Simulation summary

1. monoclinic rubidium protactinium uranium selenide (Rb2Pa2USe6) (space group #12): r2SCAN+rVV10 DOS at EF with SOC 0.38 per eV per atom
2. monoclinic Th2BeSiC (space group #11): DFT (r2SCAN) DOS at EF with SOC 0.32 per eV per atom
3. orthorhombic AgAu4In intermetallic (space group #65): DFT (r2SCAN) DOS at EF with SOC 0.30 per eV per atom
4. rhombohedral Ir3Ga4 intermetallic (space group #166): DFT (r2SCAN) DOS at EF with SOC 0.47 per eV per atom
5. Pd3Pb2As (space group Cmc21): DFT (r2SCAN) DOS at EF with SOC 0.31 per eV per atom
6. orthorhombic HfNiAl2 intermetallic (space group #63): DFT (r2SCAN) DOS at EF with SOC 0.34 per eV per atom, atomization energy per atom with SOC 5.07 eV per atom
7. trigonal Hf4GeAs3 (space group #164): DFT (r2SCAN) DOS at EF with SOC 0.33 per eV per atom
8. cubic TiNiPtAl intermetallic (space group #216): DFT (r2SCAN) DOS at EF with SOC 0.78 per eV per atom, atomization energy per atom with SOC 5.32 eV per atom
9. monoclinic Ba7IrAu3 intermetallic (space group #8): DFT (r2SCAN) DOS at EF with SOC 0.56 per eV per atom
10. CrNiRhPt (space group Pmmm): DFT (r2SCAN) DOS at EF with SOC 1.08 per eV per atom, atomization energy per atom with SOC 4.81 eV per atom
11. tetragonal Sr2Ag3GaSn4 intermetallic (space group #115): DFT (r2SCAN) DOS at EF with SOC 0.26 per eV per atom
12. tetragonal lanthanum rhodium gold antimonide (La2Rh4AuSb3) (space group #115): DFT (r2SCAN) DOS at EF with SOC 0.48 per eV per atom
13. hexagonal WOs3 intermetallic (space group #194): DFT (r2SCAN) DOS at EF with SOC 0.85 per eV per atom, atomization energy per atom with SOC 7.80 eV per atom
14. trigonal Ba2Au6Ga intermetallic (space group #164): DFT (r2SCAN) DOS at EF with SOC 0.35 per eV per atom
15. cubic Nb6IrAl intermetallic (space group #200): DFT (r2SCAN) DOS at EF with SOC 0.78 per eV per atom, atomization energy per atom with SOC 6.40 eV per atom
16. Sr3Pt3Zn8 (space group Immm): DFT (r2SCAN) DOS at EF with SOC 0.41 per eV per atom
17. ScHf2Ni4Si4 (space group Immm): DFT (r2SCAN) DOS at EF with SOC 0.57 per eV per atom, atomization energy per atom with SOC 5.69 eV per atom
18. tetragonal hafnium titanium silicide (Hf2TiSi2) (space group #127): DFT (r2SCAN) DOS at EF with SOC 0.38 per eV per atom, atomization energy per atom with SOC 6.04 eV per atom
19. cubic uranium rhenium silicide (U4Re7Si6) (space group #229): DFT (r2SCAN) DOS at EF with SOC 0.61 per eV per atom
20. Hf6NiIr5 (space group Immm): DFT (r2SCAN) DOS at EF with SOC 0.56 per eV per atom, atomization energy per atom with SOC 6.94 eV per atom
21. tetragonal Zr6RuPt intermetallic (space group #139): DFT (r2SCAN) DOS at EF with SOC 1.01 per eV per atom, atomization energy per atom with SOC 6.01 eV per atom
22. rhombohedral rubidium scandium chromium telluride (Rb3Sc3CrTe8) (space group #166): r2SCAN+rVV10 DOS at EF with SOC 0.21 per eV per atom
23. FePt2Au (space group R-3m): DFT (r2SCAN) DOS at EF with SOC 0.61 per eV per atom
24. Hf4C2N (space group C2/m): DFT (r2SCAN) DOS at EF with SOC 0.31 per eV per atom, atomization energy per atom with SOC 7.44 eV per atom